Q: What does DD-PBE0 on HSE06 geometries give for the Al-Te pair (Al_Si–Te_Si) in elemental silicon (Si) (charge 0, spin 1/2, about C3v symmetry, nucleus: Si with 4 Si at 2.35 to 2.36 Å, 5.76 Å from the atom with the most spin, mean of 6 alike) (remark: the cell is far too small for this state; the isotropic part lacks core polarization)?
A: The isotropic hyperfine interaction with the ²⁹Si nucleus is -21.0 MHz and the axial component b of the ²⁹Si hyperfine tensor (A∥ = a + 2b) is -0.34 MHz.